Sr$_2$NbTiO$_6$ (P4/mmm), V$_{\mathrm{O}}^{0}$ center (next to 2 Nb), 30-atom host supercell, chemical potentials taken from the elemental phases | MACE-MPA-0 (machine-learned potential) | formation energy 5.86 eV
ordered GaP$_{0.2}$As$_{0.8}$(11-20) slab (R3m), 7.9 Å thick | GGA-PBE | ionisation energy 5.00 eV
molybdenite (MoS$_2$) (P6$_3$/mmc), I$_{\mathrm{S}}$ center, +1% biaxial strain in the (0001) plane, 1/16 doping | PBE+D3(BJ) | a 3.179 Å | c lattice constant 12.32 Å | average bond length at the dopant site (3 nearest neighbors) 2.787 Å | ΔV/V (per-atom volumes) 2.459 %
Hf$_2$S (P6$_3$/mmc), V$_{\mathrm{Hf}}^{0}$ center, hafnium-rich, 24 atoms/cell | GGA-PBEsol | formation energy 3.14 eV
LaB$_6$(111) slab (Pm-3m), 11.9 Å thick | PET-OMAD-S (machine-learned potential) | surface energy 1.46 J/m2
TiPtSe$_4$ (P-3m1) | PBE+D3(BJ) | bulk modulus B 53 GPa
monoclinic ZnWO$_4$(001) slab, 7.5 Å thick | SevenNet-0 (machine-learned potential) | surface energy 1.00 J/m2
CaGe2Sn3O6 (Cm) | GGA-PBE (remark: doubtful) | average electron effective mass 0.72 m0
ordered Hf$_{0.25}$Zr$_{0.25}$Ti$_{0.5}$O$_2$ (Pmmm) | r²SCAN | average nearest-neighbor distance around Hf (CN = 6) 2.054 Å
CoNi$_3$(0001) slab (P6$_3$/mmc), 8.0 Å thick | WC | net magnetization 0.94 Bohr magnetons per atom
Ag$_2$O$_3$ (Fdd2), V$_{\mathrm{O}}^{0}$ center (2-fold site), simulation box of 30 atoms | GGA-PBEsol | mean outward displacement of first-shell atoms from the defect site -0.135 Å | maximum host-atom displacement 0.167 Å
ZnO, V$_{\mathrm{Zn}}^{0}$ center, zinc-rich, 36 atoms/cell | GGA-PBE | formation energy 5.24 eV
RuIr(11-20) slab (R-3m), 8.1 Å thick | revPBE (remark: doubtful: it includes the strain energy of another functional's geometry) | surface energy 2.75 J/m2
TlPbI$_3$(110) slab (Cmcm), 17.5 Å thick | GGA-PBEsol | ionisation energy 5.92 eV
TaVRu$_2$(110) slab (P4/mmm), 8.3 Å thick | GGA-PBEsol | DOS within ~0.2 eV of E$_F$ 1.098 states/eV per atom
HfTiVN3 (P3m1), (11-20) surface, 9.2 Å film | r²SCAN+rVV10 (remark: doubtful) | DOS within ~0.2 eV of E$_F$ 0.461 states/eV per atom